Simulation summary

B3PW91 gives Sr2GeO2Te2 in C2/m (P = 3 GPa) a computed minimum direct energy gap of 1.923 eV.
hybrid DFT (HSE06) predicts that V2FeGaN in P4/mmm (remark: doubtful) has a computed electronic band gap of 0.00 eV.
DFT (PBEsol) predicts that GdNi4In in F-43m has a near-Fermi-level density of states (DOS, window half-width ≈ 0.2 eV) of 0.675 states/eV per atom, a spin polarization near the Fermi level of 3.05 % and a largest on-site spin moment of 6.778 μB.
PET-MAD-S 1.6 (machine-learned potential) predicts that Sc4Ru3Pd in I41/amd has an isotropic aggregate V_S of 2.902 km/s and a Debye temperature (elastic) of 377.7 K.